Simulation summary

r2SCAN gives CaCu5-type lanthanum pentanickel (P6/mmm, no. 191) a maximum local moment m_max of 0.49 Bohr magnetons, a J_s of 0.25 T, a Fermi-level spin polarization magnitude of 56 % and an energy change from FM to the most stable non-FM ordering of 24.8 meV per magnetic atom.
G0W0 with the Bethe-Salpeter equation (from r2SCAN) gives Cs3O3PSe (P21/m, no. 11) a calculated optical gap E_opt from G_0W_0 plus the Bethe-Salpeter equation of 4.82 eV, a lowest direct excitonic transition energy from G₀W₀ and the Bethe–Salpeter equation of 4.82 eV and a calculated exciton binding energy E_b accounted for in the optical band gap of 0.95 eV.